Calculated properties

Ba4TiSn3Si12O36 (P312) | r2SCAN | net magnetization 0.00 Bohr magnetons per atom
HoCd2 (P6/mmm) | r2SCAN (remark: 4f moments left out) | net magnetization 0.00 Bohr magnetons per atom
Sr5Rh2 (C2/c) | r2SCAN | net magnetization 0.00 Bohr magnetons per atom
Rb2Sc2In2O7 (P-31m) | r2SCAN | net magnetization 0.00 Bohr magnetons per atom
CsGdSe4 (P4/nbm) | r2SCAN+rVV10 | net magnetization 0.00 Bohr magnetons per atom
niccolite (nickel monoarsenide) | r2SCAN | net magnetization 0.00 Bohr magnetons per atom
AgCdInS3 (C2221) | HSE06 | net magnetization 0.00 Bohr magnetons per atom
Cu2In2Te3S (C2) | r2SCAN+rVV10 | net magnetization 0.00 Bohr magnetons per atom
dipotassium manganate (Pnma) | r2SCAN+U (remark: the magnetic order is undecided) | net magnetization 0.14 Bohr magnetons per atom
columbite cadmium metaniobate | HSE06 | net magnetization 0.00 Bohr magnetons per atom
Ac4BiTe3 (I4/mmm) | r2SCAN | net magnetization 0.00 Bohr magnetons per atom
Bi2GeO5 (Cmc21) | r2SCAN+rVV10 | net magnetization 0.00 Bohr magnetons per atom
BiRhTe (P213) | r2SCAN | net magnetization 0.00 Bohr magnetons per atom
Li6Au3Tl (P21/m) | r2SCAN | net magnetization 0.00 Bohr magnetons per atom
Ga2GeO5 (P-1) | r2SCAN | net magnetization 0.00 Bohr magnetons per atom
Zr2SiSb3 (P21/m) | r2SCAN | net magnetization 0.00 Bohr magnetons per atom
Ba3Sn2 (P43212) | r2SCAN | net magnetization 0.00 Bohr magnetons per atom
NaSn4Se8 (R-3m) | r2SCAN+rVV10 | net magnetization 0.00 Bohr magnetons per atom
B2 cadmium monoxide | PBE0 | net magnetization 0.00 Bohr magnetons per atom
Y3RhO6 (R-3) | r2SCAN | net magnetization 0.00 Bohr magnetons per atom
RbAu3Sn4 (P4/mmm) | r2SCAN | net magnetization 0.00 Bohr magnetons per atom
hafnium(IV) telluride (P-3m1) | vdW-DF3-opt2 | net magnetization 0.00 Bohr magnetons per atom
Y3AlS6 (Cmc21) | r2SCAN+rVV10 | net magnetization 0.00 Bohr magnetons per atom
Y2NpS3 (I4/mmm) | r2SCAN | net magnetization 0.00 Bohr magnetons per atom
Y4Si2O7S3 (I41/amd) | r2SCAN | net magnetization 0.00 Bohr magnetons per atom
Zr3Nb2Ge3 (P63/mcm) | r2SCAN | net magnetization 0.00 Bohr magnetons per atom
Pd12Cu6Te (R-3) | r2SCAN | net magnetization 0.00 Bohr magnetons per atom
NbSbO5 (Cc) | r2SCAN | net magnetization 0.00 Bohr magnetons per atom
Pd2Se3 (Pmmn) | optB86b-vdW | net magnetization 0.00 Bohr magnetons per atom
ternary skutterudite Ge3Ir2Se3 (R-3) | r2SCAN+rVV10 | net magnetization 0.00 Bohr magnetons per atom
iron disilicide (Fm-3m) | r2SCAN | net magnetization 0.00 Bohr magnetons per atom
BaRh2B2 (I4/mmm) | r2SCAN | net magnetization 0.00 Bohr magnetons per atom